Computed values

DFT-PBEsol run on monoclinic Sn5Ge7 (space group #8) finished: a-axis lattice constant = 15.78 Å, unit-cell parameter b = 4.237 Å, unit-cell edge length c = 10.26 Å, density = 5.541 g/cm3, mean distance to the closest neighbouring atom = 2.570 Å, conventional unit cell angle β = 105.7 deg
PBE+D3(BJ) run on trigonal ReHfS2Se2 (space group #156), under biaxial strain of -1.5% in the (0001) plane finished: a-axis lattice constant = 3.379 Å, unit-cell edge length c = 12.11 Å, density = 8.137 g/cm3, mean distance to the closest neighbouring atom = 2.497 Å, shortest bond length from Hf to its first coordination sphere = 2.509 Å, maximum first-shell Hf–neighbour separation r_max = 2.635 Å